At the mBEEF level, ZrIrGe (P-6m2) shows a cell volume per atom of 16.4 Å3/atom.
At the N12 level, Fe2 Ti3 Zn1 (P4/mmm, no. 123) shows a cell volume per atom of 13.3 Å3/atom.
According to PET-MAD-S 1.6 (machine-learned potential), In1 Sb2 Sn1 (Cmmm, no. 65) has a cell volume per atom of 28.6 Å3/atom.
At the r²SCAN+D3(BJ)-ATM level, K2PdH6 (Fm-3m) shows a cell volume per atom of 14.5 Å3/atom.
According to DFT (PBEsol), Hf2 N4 Nb1 Ti1 (P3m1, no. 156) has a cell volume per atom of 10.7 Å3/atom.
According to DFT-LDA, Ga3AlSb2As2 (Pm) has a cell volume per atom of 25.0 Å3/atom.
According to HSE06 hybrid DFT, Cd1 Cl2 F2 Rb2 (I4/mmm, no. 139) (external pressure of 3 GPa) has a cell volume per atom of 22.3 Å3/atom.
At the HSE06 hybrid DFT level, Al2 Mo1 Ni1 (Fm-3m, no. 225) ((001)-plane biaxial strain: +2%) shows a cell volume per atom of 13.7 Å3/atom.
At the r²SCAN+D3(BJ) level, Ga2 S1 Te1 (P63mc, no. 186) ((0001)-plane biaxial strain: +2.4%) shows a cell volume per atom of 26.8 Å3/atom.
According to optB88-vdW, Al3 As3 In1 P1 (Pmm2, no. 25) (ε_[010] = -3%, uniaxial) has a cell volume per atom of 23.8 Å3/atom.
At the r2SCAN meta-GGA level, Ag1 Bi1 Cu1 (I4mm, no. 107) shows a cell volume per atom of 20.0 Å3/atom.
At the DFT (PBEsol) level, Y3Ru2Ni (P4/mmm) shows a cell volume per atom of 18.8 Å3/atom.